DFT results

Tl2SnAs2Se6 (P-3) | HSE06 with spin-orbit coupling | excess of the least direct gap over the band gap by HSE06 with spin-orbit coupling 0.24 eV | narrowing of HSE06's band gap by spin-orbit coupling 0.03 eV
PdAuO2 (C2/m) | HSE06 with spin-orbit coupling | excess of the least direct gap over the band gap by HSE06 with spin-orbit coupling 0.45 eV | narrowing of HSE06's band gap by spin-orbit coupling 0.09 eV
CsBaBi (F-43m) | HSE06 with spin-orbit coupling | excess of the least direct gap over the band gap by HSE06 with spin-orbit coupling 0.02 eV | narrowing of HSE06's band gap by spin-orbit coupling 0.44 eV
cubic NaYPd6O8 (Pm-3, no. 200) | HSE06 with spin-orbit coupling | excess of the least direct gap over the band gap by HSE06 with spin-orbit coupling 0.00 eV | narrowing of HSE06's band gap by spin-orbit coupling 0.08 eV